Substitutional selenium (SeC) in cubic diamond (carbon) (total spin moment of 0 μB in the 0 charge state and 1 μB in the -1 charge state, with a metastable structure in the 0 charge state) was studied in HISS (remark: such values missed their lab check), where its vertical absorption energy for exciting an electron from the defect at charge -1 to the conduction band equals 0.62 eV and its vertical emission energy for radiative capture of a hole by the defect in charge state -1 equals 5.40 eV. The sulfur-hydrogen pair (S$_{O}$–H$_{i}$) in m-hafnium(IV) oxide (oxygen site having 3 hafnium neighbours, mean distance 2.08 Å, excess of spin-up over spin-down worth 0 μB at charge +3 and 1 μB at charge +2) was studied in DFT-HSE06 (remark: it has rearranged away from the named sites; one charge is never the lowest (negative U); the host also self-traps holes; such energies were too low in their lab check), where its vertical hole photoionization energy of the defect in charge state +3 equals 4.62 eV. Interstitial Al in wurtzite AlN [P63mc] (net spin 1 μB at charge 0 and 0 μB at charge -1, in a metastable form at charge -1) was studied in DFT-HSE06 (remark: such energies were too low in their lab check), where its vertical absorption energy for exciting an electron from the defect at charge -1 to the conduction band equals 1.19 eV and its vertical emission energy for radiative capture of a hole by the defect in charge state -1 equals 4.41 eV. Within DD-r²SCAN, iron replacing titanium (FeTi) in rutile (titanium(IV) oxide) (μ$_{tot}$(q = +1) = 3 μB, μ$_{tot}$(q = 0) = 4 μB) (remark: one charge is never the lowest (negative U); the spin is unsure; depends on the cell's size; the host also self-traps holes; such values missed their lab check) is found to have a vertical hole photoionization energy of the defect in charge state +1 of 1.70 eV. Gold replacing zirconium (AuZr) in monoclinic zirconium(IV) oxide (total spin moment of 1 μB in the -2 charge state and 0 μB in the -3 charge state, with a metastable structure in the -3 charge state) was studied in DFT-r2SCAN (remark: such energies were too low in their lab check), where its vertical absorption energy for exciting an electron from the defect at charge -3 to the conduction band equals 2.55 eV. The yttrium-vacancy pair (YZr–VO) in HfZrO$_{4}$ (hafnium zirconate) [Pc] (on the O sublattice with 1 Hf and 2 Zr neighbours, average bond length 2.11 Å, total magnetization 1 μB for q = -2 and 0 μB for q = -3) was studied in DFT-r2SCAN (remark: one charge is never the lowest (negative U); the pair isn't bound at some charges; such energies were too low in their lab check), where its vertical absorption energy for exciting an electron from the defect at charge -3 to the conduction band equals 0.88 eV. Within DFT-r2SCAN, chromium replacing lanthanum (CrLa) in hexagonal lanthanum sesquioxide [P$\bar{3}$m1] (total spin moment of 4 μB in the -1 charge state and 5 μB in the -2 charge state, with a metastable structure in the -1 charge state) (remark: one charge is never the lowest (negative U); the spin is unsure; such energies were too low in their lab check) is found to have a vertical absorption energy for exciting an electron from the defect at charge -2 to the conduction band of 1.68 eV. Hf on Mg's site in MgO [Fm-3m] (net spin 1 μB at charge +1 and 2 μB at charge 0) was studied in DFT-r2SCAN (remark: such energies were too low in their lab check), where its vertical absorption energy for exciting an electron from the defect at charge 0 to the conduction band equals 1.38 eV and its vertical emission energy for radiative capture of a hole by the defect in charge state 0 equals 4.31 eV. Bismuth at the aluminum position in α-alumina [R-3c] (net spin 1 μB at charge -1 and 0 μB at charge -2) was studied in DFT-r2SCAN (remark: such energies were too low in their lab check), where its vertical absorption energy for exciting an electron from the defect at charge -2 to the conduction band equals 2.13 eV and its vertical emission energy for radiative capture of a hole by the defect in charge state -2 equals 5.02 eV. The arsenic-hydrogen pair (As$_{Si}$–H$_{i}$) in 4H-carborundum [P6$_{3}$mc] (quasi-cubic (k) Si site, total magnetic moment 0 μB for q = +2 and 1 μB for q = +1, metastable configuration for q = +2) was studied in HISS (remark: one charge is never the lowest (negative U); the pair isn't bound at some charges; such values missed their lab check), where its vertical absorption energy for exciting an electron from the defect at charge +1 to the conduction band equals 3.22 eV and its vertical emission energy for radiative capture of a hole by the defect in charge state +1 equals 0.46 eV. Gold replacing tin (AuSn) in rutile tin(IV) oxide [P4$_{2}$/mnm] (μ$_{tot}$(q = 0) = 1 μB, μ$_{tot}$(q = -1) = 2 μB) was studied in DFT-HSE06 (remark: the spin is unsure; such energies were too low in their lab check), where its vertical absorption energy for exciting an electron from the defect at charge -1 to the conduction band equals 1.34 eV and its vertical emission energy for radiative capture of a hole by the defect in charge state -1 equals 1.52 eV.